Calculated properties

When the C-vacancy pair (C$_{\mathrm{O}}$–Va$_{\mathrm{O}}$) in ferroelectric orthorhombic HfO$_{2}$ (charge -1, spin 1/2, on the O site with 3 Hf at a mean 2.10 Å and the O site with 4 Hf at a mean 2.18 Å, about C1 symmetry, nucleus: Hf with 6 O at 2.09 to 2.29 Å and 1 C at 2.13 Å, 6.33 Å from the atom with the most spin) is calculated with DD-PBE0 on HSE06 geometries (remark: this charge is never the stable one; the electron may be partly the host's own), the integrated spin magnetization in the atom's Voronoi volume is 0.019 electrons.